Simulation summary

DFT (r2SCAN) run on Pt3Ga2 (P63/mmc) finished: colour CIELAB (L*) = 78, colour CIELAB (a*) = 0.00, colour CIELAB (b*) = -2, colour CIELAB (C*) = 3
DFT (r2SCAN) run on Ba2 Pt1 Sn4 Zn3 (P-4m2), 119Sn Mössbauer spectrum finished: mean isomer shift against CaSnO3 or SnO2 = 2.06 mm/s